DFT results

At the HSE12s level, Re3SnGe2 in P6/mmm (at the lattice parameters of Mn3SnGe2) (remark: doubtful: it relaxed to a cell whose proportions differ from the given one's by over 8%) shows a computed band gap of 0.00 eV. According to PBEsol+D3, LiH3SO in C2/m (remark: doubtful: the cell and its end members may not have kept one structure) has an energy of mixing from LiH3O2 and LiH3S2 in the C2/m structure of 66.91 meV/atom. According to GGA-PBEsol, Mg2Pb4S5Se in Pmm2 has a volume of 23.6 Å³ per atom. At the SevenNet-l3i5 (machine-learned potential) level, ordered Nb2.5Ta0.5Ir in P-4m2 shows a formation energy of -0.40 eV per atom.